Calculated properties

compound; symmetry; system; method; remark; result
2H-WS2; P63/mmc; V_W center, net spin 0 μB at charge 0 and 1 μB at charge -1; HSE06 hybrid DFT; "the carrier changes its orbital on the way; such barriers missed their lab check, and real ones can be far lower"; Marcus barrier height for hole trapping at the defect with charge -1 0.07 eV
RhAl; Pm-3m; Ni_Al center; RPBE on r²SCAN geometries; not checked against measurements; solution energy of Ni relative to bulk Ni and bulk Al 1.58 eV
zinc-blende GaP; F-43m; Cd on Ga's site next to a vacancy of P, charge 0, atom: Cd with 3 P at 2.65 to 2.66 Å and 3 Ga at 3.12 to 3.28 Å, part of the defect; r²SCAN ΔSCF; "such values missed their lab check, which had only other elements; one k-point can split like atoms by about 0.3 eV"; "Cd 3d core-level binding energy shift relative to substitutional Cd on the Ga site in charge state -1 0.73 eV; initial-state Cd 3d binding-energy shift with respect to the Cd_Ga defect with charge -1 0.76 eV; final-state screening term in ΔE_B(Cd 3d) relative to Cd_Ga(q = -1) -0.03 eV"
gaseous AsMe2(NEt2); -; name: (diethylamino)dimethylarsine; binary-encounter-Bethe (BEB) theory on Hartree-Fock orbitals with an ωB97M-V threshold; not checked against measurements; "Maxwell-averaged electron ionisation rate coefficient ⟨σv⟩ at T_e = 2 eV 8.4e-16 m³/s; Maxwell-averaged electron ionisation rate coefficient ⟨σv⟩ at T_e = 3 eV 5.5e-15 m³/s; Maxwell-averaged electron ionisation rate coefficient ⟨σv⟩ at T_e = 5 eV 3.2e-14 m³/s; Maxwell-averaged electron ionisation rate coefficient ⟨σv⟩ at T_e = 10 eV 1.6e-13 m³/s"
Ga-Zn-O in the amorphous phase (Ga:Zn at. ratio 1:1); -; "O atom (bonded to 2 Ga and 1 Zn; 4.00 Å from the defect) at interstitial H (charge -1; as a hydroxyl; nearest metals Zn at 2.4 Å, Ga at 2.4 Å, Zn at 2.4 Å, Zn at 2.6 Å and Ga at 3.2 Å)"; r2SCAN meta-GGA; "such values missed their lab check; a learned potential made the glass; metals trap two of the electrons; includes a lasting rearrangement of the glass"; "NQCC C_Q for ¹⁷O 5.69 MHz; electric field gradient asymmetry parameter 0.54"
hydroxylated α-Al2O3(0001) surface with 15.3 bridging OH groups per nm²; -; adsorbed product of the step O-H* + (O)2BCl* → (O)3B* + HCl (earlier: BCl3 binds at O-H and loses Cl as HCl, then the grafted group loses Cl as HCl to another O-H), coverage 0.73 per nm²; r²SCAN on r²SCAN+rVV10 geometries; the product may have lower forms; adsorbate-induced VL shift vs. the surface before adsorption 0.29 eV
reaction MoO2(acac)2* + O* → MoO2(acac)* + CH3C(O)2CHC(CH3)O* on Mo(321) precovered with 7.8 O per nm²; -; 1.67 nm² cell, acac: acetylacetonate; harmonic transition-state theory on rev-vdW-DF2; "this method missed its lab check on clean surfaces' barriers; the layer rearranges into a higher form than its reference, and a lower one may exist; only an estimate, as no saddle converged; may be too fast, as any rise to the separated fragments isn't counted"; "log10 of the forward rate constant in s⁻¹ at 200 °C, per site at unit coverages -18.5; log10 of the forward rate constant in s⁻¹ at 300 °C, per site at unit coverages -13.4; log10 of the forward rate constant in s⁻¹ at 400 °C, per site at unit coverages -9.9"
reaction Hdmap* → dmap* + H* on Al-terminated NiAl(100); -; Hdmap: 1-dimethylamino-2-propanol, dmap: 1-dimethylamino-2-propoxide; harmonic transition-state theory on rev-vdW-DF2; this method missed its lab check on barriers; "log10 of the forward rate constant in s⁻¹ at 200 °C 13.0; log10 of the forward rate constant in s⁻¹ at 300 °C 13.0; log10 of the forward rate constant in s⁻¹ at 400 °C 13.0; lg(k_rev/s⁻¹) at 300 °C, site-normalised, unit coverages -1.8; log10 of the reaction probability per gas-surface collision at 300 °C 0.0"
C on N's site with added H near the interface of Al2O3 on GaN(0001); -; 6.1 Å into the GaN from interface 2, the N face, (000-1), of GaN against Al2O3; r2SCAN meta-GGA; "one site in one model; not checked against measurements"; "E_b,H (positive if bound) w.r.t. interstitial H 5.1 Å into GaN at E_F = E_V(GaN) 0.68 eV; hydrogen binding energy (> 0 if bound) relative to the interstitial 5.1 Å within GaN, E_F at mid-gap of GaN 1.10 eV; binding energy (bound if positive) versus interstitial H at a depth of 5.1 Å in GaN, Fermi energy at the CBM of GaN 0.88 eV"
4H-SiC; -; (Sc_Si + Be_Si) complex, 4H polytype, charge 0, spin 1/2, on the quasi-cubic site of Si and the quasi-cubic site of Si, about C1 symmetry, nucleus: Be with 4 C at 1.76 to 1.91 Å, part of the defect, 1.91 Å from the atom with the most spin; DD-PBE0 on HSE06 geometries; -; "isotropic part of the beryllium-9 hyperfine coupling tensor -0.48 MHz; ⁹Be anisotropic hyperfine parameter b (A∥ = a + 2b) -1.68 MHz; site spin magnetisation (Voronoi-cell integration) 0.113 electrons"
initially bare anatase TiO2(001), after adsorbing 7.0 HCl per nm²; -; 1.28 nm² cell; r²SCAN+rVV10; "a rebuilt layer, which a real surface needn't reach; from a provisional projection; the starting surface has a lower form"; "avg. ICOHP(O–Ti) before modification (intact back bonds, lifted surface O bound to 2 added H) -7.91 eV; ⟨ICOHP⟩ of intact O–Ti back bonds after modification (lifted surface O carrying 2 added H) -3.01 eV"
CHCCHCO adsorbed on Rh(100); -; -; RPBE//rev-vdW-DF2; the same calculation in rev-vdW-DF2 missed its lab check; "adsorption energy ΔE_ads (exothermic negative) -3.11 eV; formation energy taking CH4(g), H2O(g) and H2(g) as reference states 5.70 eV"
amorphous In-Zn oxide (In:Zn = 2:1); -; "O atom (neighbours In at 2.05 Å (which has 5 O), In at 2.13 Å (4 O), In at 2.19 Å (5 O); 3.24 Å from the defect) at an O vacancy (charge 0; the missing O was bonded to 3 In and 1 Zn; nearest metals In at 2.0 Å, In at 2.1 Å, In at 2.5 Å, Zn at 2.8 Å and In at 3.0 Å), 1 eV broadening, energy scale calibrated to ZnO's measured peak"; r²SCAN with a full core hole; "such values missed their lab check; a learned potential made the glass; it may ionize in a larger cell"; "X-ray absorption onset E_onset at the O K edge (0.25 Mb criterion) 530.65 eV; intensity-weighted mean energy of the O K-edge absorption (528–548 eV) 538.17 eV; photon energy of the 1st of 2 absorption maxima at the oxygen K edge 532.7 eV; O K-edge XAS peak position (peak 2 of 2) 535.1 eV"
amorphous Ga-Zn oxide (Ga:Zn = 1:5); -; O atom (neighbours Zn at 2.01 Å (which has 4 O), Zn at 2.01 Å (4 O), Zn at 2.02 Å (4 O), Zn at 2.06 Å (4 O)), defect-free, quenched sample 4; HSE06 ΔSCF on r²SCAN geometries; "not checked against measurements; a learned potential made the glass"; oxygen 1s core-level binding energy minus its mean value in the film without defects 0.12 eV
arsenic vacancy with 2 added hydrogen atoms near the interface of Al2O3 on Ga-terminated GaAs(001); -; 1.7 Å into the GaAs from interface 1, the upper cation-terminated (001) face of GaAs against Al2O3; HSE06 hybrid DFT; "one site in one model; shallow levels aren't counted; includes a wider rearrangement of the stack"; "stable charge state at the VBM of GaAs 1 e; stable charge state at the CBM of GaAs -1 e"
zinc-blende ZnS; F-43m; Ti_i center; r2SCAN meta-GGA; -; "distance between Ti and its nearest neighbor S in the +4 charge state 2.25 Å; distance between Ti and its nearest neighbor S in the +3 charge state 2.32 Å; distance between Ti and its nearest neighbor Zn in the +2 charge state 2.60 Å; distance between Ti and its nearest neighbor Zn in the +1 charge state 2.57 Å"
amorphous phase of In-Ga-Zn-O with 1:3:6 cation stoichiometry; -; "O atom (bonded to 4 Zn; 2.80 Å from the defect) at an O vacancy holding one H (charge +1; as H on metal; the missing O was bonded to 2 Ga and 2 Zn; nearest metals Zn at 1.8 Å, Ga at 1.9 Å, Ga at 2.4 Å, Zn at 2.4 Å and Ga at 3.5 Å)"; LAK on r²SCAN geometries; "such values missed their lab check; a learned potential made the glass; the sign means little, as η is near 1"; NQCC C_Q for ¹⁷O 1.77 MHz
YF3(010) surface with one added formula unit of YF3; -; reaction Y* + 3 F* + Hhfac(g) → YF2(hfac)(g) + HF(g) at the added Y atom (originally bonded to 6 F), 1.66 nm² cell; r²SCAN+rVV10; this method missed its lab check on which materials etch; ΔE_rxn per atom removed (overall reaction) 2.68 eV
reaction Ti(N(CH3)2)Cl* → TiCl* + N(CH3)2* on Si/Ti-terminated C54-TiSi2(131) (axes a < b < c); -; -; harmonic transition-state theory on rev-vdW-DF2; "this method missed its lab check on barriers; the saddle has no imaginary mode on a rigid slab"; "log10 of the forward rate constant in s⁻¹ at 200 °C -1.6; log10 of the forward rate constant in s⁻¹ at 300 °C 0.9; log10 of the forward rate constant in s⁻¹ at 400 °C 2.7; lg(k_rev/s⁻¹) at 300 °C, site-normalised, unit coverages 9.3"
GaN(10-10) (bare); -; "band of the antisymmetric Ga-N stretch of N bonded to three Ga and Mo (mixed with the Ga-N stretch of N bonded to three Ga and Mo; the 2nd highest in wavenumber of 3 such; one mode per cell) at the reacting site after the step MoO2Cl2 → MoO2Cl* + Cl*, 1.0 nm² cell"; r²SCAN+rVV10; the product may have lower forms; "mean length of the bonds involved in the stretch 2.023 Å; interatomic force constant along the bond axis, from the Cartesian Hessian 3.7 eV/Å²; contribution of the assigned motion to the band 68 %"
SnF4(001) slab; -; reaction Sn(C2H5)2* + F* + Zn(C2H5)2(g) → Sn(C2H5)3* + ZnF(C2H5)(g) at a top Sn atom (originally bonded to 6 F), 1.65 nm² cell; RPBE//r²SCAN+rVV10; "not checked against measurements; a state may be metastable"; ΔE_uptake of the ligand -0.99 eV
added Ca atom in a-SiOCN (11% H); -; charge 0, mean over cells' lowest sites; r2SCAN meta-GGA; "not checked against measurements; the glass is a bond-switching model"; "solution energy relative to bulk Ca -1.70 eV; solution energy referenced to the isolated Ca atom -3.80 eV"
hydroxylated m-HfO2(-111) surface (OH coverage: 2.3 nm⁻² terminal, 2.3 nm⁻² bridging); -; band of the antisymmetric Hf-O stretch of O bonded to three Hf and Mo (one mode per cell) at the reacting site after the step O-MoO2Cl* + H2O → O-MoO2(OH)* + HCl (earlier: MoO2Cl2 binds at O-H and loses Cl as HCl), 1.3 nm² cell; DFT (PBEsol); "such values missed their lab check in r2SCAN+rVV10; the product may have lower forms; less sure, as it couples to atoms that were held"; harmonic vibrational frequency 566 cm⁻¹
Ga-Zn-O in the amorphous phase (Ga:Zn at. ratio 1:2); -; "O atom (bonded to 1 Ga and 3 Zn; 3.35 Å from the defect) at interstitial H (charge -1; as H on metal; nearest metals Zn at 1.6 Å, Zn at 1.7 Å, Zn at 2.0 Å, Zn at 2.7 Å and Zn at 3.4 Å)"; LAK on r²SCAN geometries; "such values missed their lab check; a learned potential made the glass; usually not the lowest form at this charge"; NQCC C_Q for ¹⁷O 3.85 MHz